The (310) surface of AlCo4Fe (space group C2/m) was studied in DFT-r2SCAN, where its surface energy equals 2.32 J/m².